Calculated properties

At the DFT-r2SCAN level, Cd substituting for Mg in SrMgIn2Al (space group I-4m2) (1 in 5) shows an electronic DOS in a window of about ±0.4 eV centered on the Fermi energy of 0.242 states/eV per atom.
According to DFT-r2SCAN, Mn3Co4Pt (space group P-4m2) (remark: doubtful) has an electronic DOS in a window of about ±0.4 eV centered on the Fermi energy of 0.559 states/eV per atom, a spin polarization P close to the Fermi level of -40.74 % and a max. atomic spin moment ms of 3.946 μ_B.
According to DFT-PBEsol, a substitutional Lu impurity at the Ba site (LuBa) in Ba₂Nb₅O₉ (space group P4/mmm, No. 123) (1 in 4) has an electronic DOS in a window of about ±0.4 eV centered on the Fermi energy of 0.247 states/eV per atom.
At the DFT (LDA) level, Zr₃Ti₃GaBiSb (space group P-6, No. 174) shows an electronic DOS in a window of about ±0.4 eV centered on the Fermi energy of 0.634 states/eV per atom.
At the r2SCAN+D3(BJ) level, a substitutional W impurity at the Mo site (W(Mo)) in V₂MoSe₆ (space group P-1, No. 2) (1 in 4) shows an electronic DOS in a window of about ±0.4 eV centered on the Fermi energy of 0.403 states/eV per atom.
According to DFT-r2SCAN, a neutral Rh vacancy defect (VRh) (5-fold site) in La₂Rh₃AlSi₄ (space group P-4m2, No. 115) (30-atom cell) has an electronic DOS in a window of about ±0.4 eV centered on the Fermi energy of 0.464 states/eV per atom.
At the vdW-DF-cx level, a substitutional Au impurity at the Ni site (AuNi) (next to 4 Fe and 8 Ni) in FeCo₂Ni₂ (space group I4mm, No. 107) (10% Au) shows an electronic DOS in a window of about ±0.4 eV centered on the Fermi energy of 1.105 states/eV per atom, a spin polarization P close to the Fermi level of -50.11 %, a total magnetization of the cell of 34.29 μ_B and a max. atomic spin moment ms of 2.599 μ_B.
At the DFT-HSE06 level, a neutral Nb vacancy defect (VNb) (4-fold site) in Nb₄SiC₂ (space group Cmcm, No. 63) (42-atom cell) shows an electronic DOS in a window of about ±0.4 eV centered on the Fermi energy of 0.309 states/eV per atom.
According to DFT-HSE06, Ba₂ScTiO₆ (space group Fm-3m, No. 225) has an electronic DOS in a window of about ±0.4 eV centered on the Fermi energy of 0.314 states/eV per atom, a spin polarization P close to the Fermi level of -94.12 % and a max. atomic spin moment ms of 0.198 μ_B.
At the DFT-r2SCAN level, Cd substituting for Cu (site 2 of 2) in Zr2PdNiCu2In2 (space group P-4m2) (1 in 8) shows an electronic DOS in a window of about ±0.4 eV centered on the Fermi energy of 0.365 states/eV per atom.
At the SCAN+rVV10 level, Ni substituting for Pd in 1T-PdSe2 (space group P-3m1) (1 in 9) shows an electronic DOS in a window of about ±0.4 eV centered on the Fermi energy of 0.364 states/eV per atom.
According to TASK, a neutral Al-on-Ru antisite defect (AlRu) in MnRuNiAl (space group F-43m, No. 216) (32-atom cell) has an electronic DOS in a window of about ±0.4 eV centered on the Fermi energy of 0.413 states/eV per atom, a spin polarization P close to the Fermi level of 44.44 %, a total magnetization of the cell of 34.01 μ_B and a max. atomic spin moment ms of 3.820 μ_B.